{"formula": "Ti4Fe3RuAl8", "sg": "P-43m, #215", "xc": "AM05", "heat of formation [eV per atom]": -0.44}
{"formula": "Sn2Te5", "sg": "C2/m", "xc": "GGA-PBEsol", "V/N [A^3/atom]": 33.1}
{"formula": "TiNb2Pt", "sg": "P4_2/mmc, #131", "case": "Hf_Ti center, substituted fraction x = 1/8", "xc": "GGA-PBEsol", "electronic DOS in a window of about ±0.4 eV centered on the Fermi energy [states/eV per atom]": 0.871}
{"formula": "SbTeSe", "sg": "C2/m, #12", "case": "Ge_Sb center, substituted fraction x = 1/12", "xc": "HSE", "energy of substitution [eV]": 0.75}
{"formula": "MgAgSn", "sg": "I4/mmm, #139", "case": "Cu_Ag center, substituted fraction x = 1/10", "xc": "GGA-PBEsol", "electronic DOS in a window of about ±0.4 eV centered on the Fermi energy [states/eV per atom]": 0.372}
{"formula": "YHOS", "sg": "P2_1/m, #11", "case": "(010) surface, t_film = 5.8 Å", "xc": "r2SCAN+D3(BJ)-ATM", "surface energy [J/m²]": 0.95}
{"formula": "MgAl10O16", "sg": "R3m, #160", "case": "H_O center (site 1 of 8), substituted fraction x = 1/16", "xc": "LDA", "cell spin magnetic moment [Bohr magnetons]": 0.983, "maximum site-projected spin moment [Bohr magnetons]": 0.757}
{"formula": "Ta2CrC3", "sg": "P-3m1", "xc": "OFR2", "electronic DOS in a window of about ±0.4 eV centered on the Fermi energy [states/eV per atom]": 0.357, "spin polarization near the Fermi level [%]": 15.10, "maximum site-projected spin moment [Bohr magnetons]": 2.295}
{"formula": "Pd9AgZn2", "sg": "P4/mmm, #123", "case": "neutral V_Zn center, 48-atom simulation cell, with respect to the elemental phases", "xc": "GGA-PBEsol", "energy of formation [eV]": 2.70}
{"formula": "Ba5SrS3I6", "sg": "Cm, #8", "xc": "r2SCAN+D3(BJ)", "V/N [A^3/atom]": 41.8}
{"formula": "ordered LaIn0.5Ga0.5", "sg": "Fm-3m, #225", "case": "(110) surface, t_film = 16.2 Å", "xc": "r²SCAN", "electronic DOS in a window of about ±0.2 eV centered on the Fermi energy [states/eV per atom]": 0.651}
{"formula": "In3P2As", "sg": "P-4m2, #115", "case": "Fe_In center (site 2 of 3), substituted fraction x = 1/24", "xc": "r²SCAN", "cell spin magnetic moment [Bohr magnetons]": 5, "maximum site-projected spin moment [Bohr magnetons]": 3.618}
{"formula": "Co2Pt4CuAl", "sg": "Cm, #8", "xc": "GGA-PBEsol", "magnetic moment [μB per atom]": 0.42}
{"formula": "CaNiAgGe", "sg": "P4/nmm, #129", "case": "(100) surface, t_film = 7.9 Å", "xc": "HSE", "calculated electronic band gap [eV]": 0.00}
{"formula": "BaPtAl6", "sg": "P4/mmm, #123", "case": "neutral V_Ba center, 32-atom simulation cell, with respect to the elemental phases", "xc": "r²SCAN", "energy of formation [eV]": 3.15}
{"formula": "Mn2FeGe", "case": "(110) film, about 8 Å thick, with Re for the outermost Mn", "xc": "GGA-PBEsol", "remark": "doubtful", "electronic DOS in a window of about ±0.2 eV centered on the Fermi energy [states/eV per atom]": 0.736, "spin polarization near the Fermi level [%]": 29.09, "maximum site-projected spin moment [Bohr magnetons]": 2.369}
{"formula": "Ti3Nb2Ru6Al", "sg": "Pmm2", "case": "neutral Nb vacancy (site 1 of 2), 24-atom cell, from the pure elements", "xc": "LDA", "remark": "doubtful: it includes the strain energy of another functional's geometry", "energy of formation [eV]": 3.04}
{"formula": "AlB2-type BaGa2", "case": "neutral H_i center, 24-atom cell, Ba-rich growth conditions", "xc": "OFR2", "remark": "doubtful: it includes the strain energy of another functional's geometry", "energy of formation [eV]": -0.33}
{"formula": "Zr2WTi2C5", "sg": "R3m, #160", "case": "neutral V_W center, supercell of 40 atoms", "xc": "HSEsol", "electronic DOS in a window of about ±0.4 eV centered on the Fermi energy [states/eV per atom]": 0.168}
{"formula": "Nb3Au", "sg": "Pm-3n, #223", "case": "La_Nb center, with 8.33% lanthanum", "xc": "GGA-PBEsol", "electronic DOS in a window of about ±0.4 eV centered on the Fermi energy [states/eV per atom]": 1.024}
{"formula": "rock-salt InTe", "case": "Pd_In center, substituted fraction x = 1/27", "xc": "rMS-RPBEl", "electronic DOS in a window of about ±0.4 eV centered on the Fermi energy [states/eV per atom]": 0.447}
{"formula": "HfZr3Sb2P2", "sg": "P3m1, #156", "xc": "GGA-PBEsol", "remark": "without LO-TO splitting", "top zone-centre optical mode [cm^-1]": 387}
{"formula": "HfTiS2Se2", "sg": "Pm", "case": "sheet, 3 layers", "xc": "r2SCAN+D3(BJ)", "electron affinity [eV]": 5.62}
{"formula": "Ge2O3", "sg": "R-3", "case": "sheet, 2 layers", "xc": "mBEEF", "effective mass of electrons [m_0]": 1.43}
{"formula": "NbIrIn", "sg": "P-62m, #189", "xc": "PET-OMat-S (machine-learned potential)", "V/N [A^3/atom]": 17.6}
{"formula": "RuWO5", "sg": "Amm2", "case": "neutral Ru vacancy, 28-atom cell, from the pure elements", "xc": "r2SCAN-L", "remark": "doubtful: it includes the strain energy of another functional's geometry", "energy of formation [eV]": 3.94}
{"formula": "In4NAs2Bi", "sg": "Cm, #8", "xc": "GGA-PBEsol", "V/N [A^3/atom]": 26.7}
{"formula": "BaIn4Sb2", "sg": "C2/m, #12", "case": "(010) surface, t_film = 10.2 Å", "xc": "GGA-PBEsol", "calculated electronic band gap [eV]": 0.00}
{"formula": "Al2AsBi", "sg": "I-42d", "case": "neutral As interstitial, 32-atom cell, from the pure elements", "xc": "mBEEF", "remark": "doubtful: it includes the strain energy of another functional's geometry", "energy of formation [eV]": 2.57}
{"formula": "Hf2WSi2", "sg": "P4/mbm", "case": "(101) surface, 13.0 Å film", "xc": "GGA-PBEsol", "vacuum work function [eV]": 3.89}
{"formula": "PbGe3", "sg": "I-42d, #122", "xc": "revTPSS", "electronic DOS in a window of about ±0.4 eV centered on the Fermi energy [states/eV per atom]": 0.105}
{"formula": "Sc6SiSe5", "sg": "C2/m, #12", "case": "(010) surface, t_film = 5.7 Å", "xc": "r²SCAN", "surface energy [J/m²]": 0.90}